[HSE06+D3(BJ)] vacancy on a W site near the interface of amorphous HfO2 on monolayer WS2, z = 3.1 Å into the ML WS2 from interface 2, site with 6 S nearest neighbours (remark: one site in one model; the carrier is trapped on other atoms nearby; not converged with the cell's size; this method missed its lab check): trap level Et(+2/+1) measured from EV of the WS2 monolayer = 0.64 eV, thermodynamic (+2/+1) charge-state transition level below the CB minimum of single-layer WS2 = 1.43 eV, +2/+1 trap level above the valence band edge of amorphous HfO2 = 1.99 eV, (+2/+1) charge transition level below the CBM of amorphous HfO2 = 3.56 eV, trap level Et(+1/-1) measured from EV of the WS2 monolayer = 0.70 eV, thermodynamic (+1/-1) charge-state transition level below the CB minimum of single-layer WS2 = 1.37 eV